Calculated properties

one N atom on free-standing monolayer h-BN with a six-atom hole (one ring) whose 6 rim atoms each carry one H / r2SCAN+rVV10 (remark: barely checked against measurements; a lower state that displaces an atom of the sheet isn't counted) / binding energy (at its deepest site, against the free atom, positive if bound): 0.72 eV / energy relative to ½ N2 (at its deepest site): 4.06 eV / energy relative to an adatom on the pristine sheet (at its deepest site): -0.54 eV
scandium in P6<sub>3</sub>/mmc, brittle cleavage parallel to the (11-20) crystallographic plane, split where the atomic layer spacing is 1.67 Å / r2SCAN meta-GGA (remark: a lower, probably false magnetic state was set aside) / traction (at a rigid opening of 1.05 Å): 12.1 GPa / traction (at a rigid opening of 1.4 Å): 11.0 GPa / traction (at a rigid opening of 1.9 Å): 8.44 GPa / traction (at a rigid opening of 2.6 Å): 4.85 GPa / traction (at a rigid opening of 3.6 Å): 1.74 GPa
the product complex of the gas-phase ligand exchange SiH(N(CH3)2)3 + Al(CH3)3 → SiH(CH3)(N(CH3)2)2 + Al(N(CH3)2)(CH3)2, singlet / r2SCAN-D4//ωB97X-D3(BJ) (remark: not checked against measurements) / enthalpy at 298 K relative to the separated reactants: -114.7 kJ/mol
non-crystalline Hf<sub>2</sub>Si<sub>2</sub>O<sub>5</sub>N<sub>2</sub>, reaction Si-O + H2 → Si-H + H-O of one molecule with one Si-O bond, at one 1.63 Å bond picked for a low product, with the attacked Si bonded to 1 O and 3 N, and the leaving O to 1 Si and 2 Hf at angles of 123° and 126° to the bond, with the molecule beside it, before it reacts / r2SCAN+rVV10 (remark: a learned potential made the glass) / distance from the attacked Si to the leaving O: 1.63 Å / distance from the attacked Si to the molecule's attacking H: 3.87 Å / distance from the molecule's attacking H to the transferred H: 0.76 Å / distance from the leaving O to the transferred H: 2.83 Å
alpha-quartz silicon(IV) oxide, H<sub>i</sub>-N<sub>O</sub> complex, μ<sub>tot</sub>(q = -1) = 1 μB, μ<sub>tot</sub>(q = -2) = 0 μB, q = -2 in a metastable atomic configuration / HISS (remark: one charge is never the lowest (negative U); the pair isn't bound at some charges) / mass-weighted displacement ΔQ between the charge states (-1/-2): 5.13 amu^½ Å / largest displacement of an atom between the charge states (-1/-2): 0.83 Å
polar orthorhombic (Pca21) ZrO2 with Ca on 6.25% of the cation sites and compensating vacancies on 3.12% of the O sites, clamped to the polar phase's (001) plane at -2% biaxial strain, in its own lowest orientation, one quasi-random Zr30Ca2O62 cell / GGA-PBEsol (remark: not checked against measurements) / shortest edge of the pseudocubic cell: 4.977 Å / middle edge of the pseudocubic cell: 5.102 Å / longest edge of the pseudocubic cell: 5.275 Å
atomic N adsorbed on fluorinated hexagonal La2O3(0001), with 15.0 F per nm², θ = 0.83 nm⁻² / r2SCAN+rVV10 (remark: one of several forms of this termination; the surface is metastable, as it has a lower form; a bond of the surface opens) / deformation energy of the surface: 1.80 eV / interaction energy of the deformed adsorbate and surface: -3.78 eV / nonlocal dispersion term of the adsorption energy: -0.14 eV / zero-point energy change on adsorption: 0.10 eV / highest harmonic wavenumber of the adsorbate: 1166 cm-1
bilayer of a-Al<sub>2</sub>O<sub>3</sub> on top of a-InGaZnO<sub>4</sub>, interstitial O (charge +1; spin moment 1 μB; 5.5 Å into the amorphous InGaZnO4 from the interface; nearest its centre are O at 0.0 Å, O at 1.3 Å and Ga at 2.0 Å) in a stack / PBEsol on HSE06 geometries (remark: atoms' shifts narrowly missed their lab check; one small model of the interface; includes a wider rearrangement of the stack) / initial-state O 1s binding-energy shift caused by the defect (one atom 1.3 Å from the defect's centre): 2.58 eV / initial-state Ga 2p binding-energy shift caused by the defect (one atom 2.0 Å from the defect's centre): 0.51 eV / initial-state In 3d binding-energy shift caused by the defect (one atom 2.5 Å from the defect's centre): 0.26 eV / initial-state O 1s binding-energy shift caused by the defect (one atom 2.5 Å from the defect's centre): 0.21 eV / initial-state O 1s binding-energy shift caused by the defect (one atom 2.6 Å from the defect's centre): 0.35 eV / initial-state O 1s binding-energy shift caused by the defect (one atom 2.8 Å from the defect's centre): 0.44 eV